Computed values

r2SCAN gives an O atom (bonded to 2 In and 1 Zn; 3.59 Å from the defect) at an O vacancy holding one H (charge +1; as H on metal; the missing O was bonded to 2 Ga and 1 Zn; nearest metals Ga at 1.8 Å, Ga at 2.1 Å, Zn at 2.7 Å, In at 3.6 Å and In at 3.9 Å) in a-InGaZnO4 at a low density of 5.24 g/cm³ (remark: not checked against measurements; a learned potential made the glass; without the cell's charged background, about 0.2 eV higher per unit of positive charge; with the core hole its sign may differ) an initial-state ΔBE(O 1s) vs. the O mean in the defect-free film of -0.08 eV and an O 1s binding energy shift without final-state effects, relative to the same atom in the absence of the defect of 0.54 eV.